DFT results

| Formula | Space group | Method | Result |
|---|---|---|---|
| Sb$_4$Te$_2$S | R$\bar{3}$m, No. 166 | r2SCAN+rVV10 | width of the hyperbolic range of photon energy 0.00 eV; chroma C* 4; lightness L* 83; redness a* -2; yellowness b* -3; share of sunlight that a flat surface absorbs 42 % |
| Zr4N3 | C2/m | r²SCAN | width of the hyperbolic range of photon energy 0.00 eV; chroma C* 2; lightness L* 82; redness a* -1; yellowness b* 1; least plasma energy over polarisations 3.35 eV |
| Zr$_4$AlGe | I422, No. 97 | r²SCAN | width of the hyperbolic range of photon energy 0.00 eV; chroma C* 1; lightness L* 76; redness a* 1; yellowness b* -1; least plasma energy over polarisations 3.09 eV |
| YGe$_3$ | Cmcm, No. 63 | r2SCAN+rVV10 | width of the hyperbolic range of photon energy 0.00 eV; chroma C* 6; lightness L* 84; redness a* 0.00; yellowness b* 6; least plasma energy over polarisations 2.80 eV |
| YCu$_2$Si$_2$ | I4/mmm, No. 139 | r2SCAN+rVV10 | width of the hyperbolic range of photon energy 0.00 eV; chroma C* 5; lightness L* 75; redness a* 5; yellowness b* 0.0; least plasma energy over polarisations 5.01 eV |
| 1T-RhTe2 | P-3m1 | r²SCAN | width of the hyperbolic range of photon energy 0.00 eV; chroma C* 1; lightness L* 80; redness a* -1; yellowness b* 0.0; least plasma energy over polarisations 4.39 eV |
| UCoSn | P$\bar{6}$2m, No. 189 | r²SCAN | width of the hyperbolic range of photon energy 0.00 eV; chroma C* 4; lightness L* 79.1; redness a* -2; yellowness b* 4; least plasma energy over polarisations 1.64 eV |
| Mg$_2$NiIr$_5$B$_2$ | P4/mbm, No. 127 | r²SCAN | width of the hyperbolic range of photon energy 0.00 eV; chroma C* 4; lightness L* 78.8; redness a* -1; yellowness b* 4; least plasma energy over polarisations 2.05 eV |